DFT results

- AuCuNi<sub>6</sub> (#10): N12 density of states within about 0.2 eV of the Fermi level 1.423 states/eV per atom, spin polarisation near the Fermi level -72.15 %, largest spin moment on one atom 0.480 μB
- C<sub>5</sub>H<sub>3</sub>I<sub>2</sub>N (#42): r2SCAN+D3(BJ) mean electron mass 0.87 m_e
- Mo<sub>5</sub>W<sub>2</sub> (#139): SevenNet-l3i5 (machine-learned potential) bulk modulus 281 GPa
- CuMg<sub>4</sub>O<sub>5</sub> (#71): DFT (PBEsol) energy of formation -2.34 eV/atom
- CuFe<sub>3</sub>Ni<sub>7</sub>Pt (#47): PBEsol+DMFT largest lasting moment of a d shell in the paramagnet 2.642 μB, largest instantaneous moment of a d shell 2.828 μB
- BaBiCuSe<sub>3</sub> (#63): MACE-MPA-0 (machine-learned potential) bulk modulus 39 GPa
- BiPPt<sub>16</sub> (#12): PET-OMat-S (machine-learned potential) (remark: without LO-TO splitting) top optical phonon 301 cm-1
- PtS<sub>8</sub>Ti<sub>3</sub> (#166), pressurized to 1.5 GPa: HSE06+D3(BJ) computed smallest direct gap 0.678 eV
- Rb2SI4 (I4/mmm): HSEsol volume 44.6 Å³/atom
- CoGa<sub>2</sub>La (#63): DFT (PBEsol) energy of formation -0.51 eV/atom
- CsNa<sub>2</sub>NbSe<sub>4</sub> (#121): r2SCAN meta-GGA shear modulus (Hill average) 7.29 GPa, Young's modulus (Hill average) 19.45 GPa, elastic constant C11 38.87 GPa, elastic constant C12 17.10 GPa, elastic constant C13 11.34 GPa
- AgAuS<sub>4</sub> (#13): SCAN hole mass (harmonic mean over directions) 0.565 m_e
- MoReTe<sub>6</sub>Ti (#156): HSE06 hybrid DFT computed band gap 0.00 eV
- C<sub>22</sub>H<sub>15</sub>F<sub>2</sub>O<sub>6</sub>P (#1): rVV10 shear modulus (Hill average) 4.41 GPa, Young's modulus (Hill average) 11.71 GPa, Poisson's ratio (Hill average) 0.328
- CCuN (#183), at the lattice parameters of AuCN: HSE06+D3 onset of strong absorption (10 per μm) 3.807 eV, reflectance at 589 nm 8.219 %, refractive index at 589 nm 1.804, extinction coefficient at 589 nm 0.000, refractive index at 193 nm 1.477, extinction coefficient at 193 nm 0.370; vs expt.: unstrained CCuN (phase not stated): refractive index 2.07 (at 589 nm, greatest principal value)
- SiSe2 (Ibam), -1.5% uniaxial strain along [100]: r2SCAN+D3(BJ) (remark: doubtful: it relaxed to a cell whose proportions differ from the given one's by over 8%) hole mass (harmonic mean over directions) 1.288 m_e, energy relative to the unstrained cell 0.117 meV/atom, uniaxial stress, positive in tension -0.080 GPa